First-principles data

- GeNaZn (P4/nmm), lattice parameters set to NaAlGe values: DFT (r2SCAN) bulk resistivity × MFP, c direction 34.03 10⁻¹⁶ Ω m²
- C₃Nb₂Zr (P-3m1): DFT (r2SCAN) bulk resistivity × MFP, c direction 13.35 10⁻¹⁶ Ω m²
- CuPSr (P6₃/mmc): DFT-PBEsol bulk resistivity × MFP, c direction 213.4 10⁻¹⁶ Ω m²
- Lu (P63/mmc), at 4 GPa: DFT-PBEsol bulk resistivity × MFP, c direction 5.538 10⁻¹⁶ Ω m²
- φ-AgIn₂: DFT-PBEsol bulk resistivity × MFP, c direction 10.18 10⁻¹⁶ Ω m²
- PtCu (I41/amd): DFT-PBEsol bulk resistivity × MFP, c direction 10.48 10⁻¹⁶ Ω m²
- As₃MoTaW (P3m1), lattice parameters set to TaWMoP₃ values: DFT (r2SCAN) bulk resistivity × MFP, c direction 10.72 10⁻¹⁶ Ω m²
- CMo₂N₂Zr (P3m1): DFT (r2SCAN) bulk resistivity × MFP, c direction 24.54 10⁻¹⁶ Ω m²
- AgCuIn₃ (P3m1): DFT-PBEsol bulk resistivity × MFP, c direction 9.979 10⁻¹⁶ Ω m²
- AlB2-type zirconium boride (P6/mmm): DFT-PBEsol bulk resistivity × MFP, c direction 24.85 10⁻¹⁶ Ω m²
- LiPt (P-6m2): DFT-PBE bulk resistivity × MFP, c direction 28.68 10⁻¹⁶ Ω m²
- Zr2VCN2 (P-3m1): DFT (r2SCAN) (remark: doubtful) bulk resistivity × MFP, c direction 20.66 10⁻¹⁶ Ω m²
- N₂TiZr (P-6m2): DFT (r2SCAN) bulk resistivity × MFP, c direction 8.133 10⁻¹⁶ Ω m²
- TaW₂ (P-3m1): DFT-PBE bulk resistivity × MFP, c direction 8.726 10⁻¹⁶ Ω m²
- α-titanium (P6₃/mmc), at 12 GPa: revPBE bulk resistivity × MFP, c direction 8.972 10⁻¹⁶ Ω m²
- Ga₂Re (P6₃/mmc): DFT (r2SCAN) bulk resistivity × MFP, c direction 20.83 10⁻¹⁶ Ω m²
- hcp rhenium (P6₃/mmc), at 2.5 GPa: DFT-PBEsol bulk resistivity × MFP, c direction 4.449 10⁻¹⁶ Ω m²
- D022 tantalum trialuminide: DFT (r2SCAN) bulk resistivity × MFP, c direction 42.24 10⁻¹⁶ Ω m²
- cubic ReO3 (Pm-3m), -1% biaxial strain in the (111) plane: DFT (r2SCAN) bulk resistivity × MFP, c direction 12.68 10⁻¹⁶ Ω m², strain energy per atom 2.671 meV/atom, average of the two in-plane principal stresses (tension taken as positive) -3.280 GPa
- L10 CuNi: DFT (LDA) bulk resistivity × MFP, c direction 8.909 10⁻¹⁶ Ω m²
- AlB2-type titanium diboride, at 3 GPa: DFT-PBE bulk resistivity × MFP, c direction 28.60 10⁻¹⁶ Ω m²